Calculated properties

Crystal  Symmetry  System  Method  Remark  Franck–Condon relaxation energy in charge state -2 after a vertical transition from charge state -3 [eV]  Franck–Condon relaxation energy in charge state -3 after a vertical transition from charge state -2 [eV]
alpha-Al2O3  R-3c  Si on Al's site, net spin 1 μB at charge -2 and 0 μB at charge -3  HSE  such values missed their lab check  2.60  1.61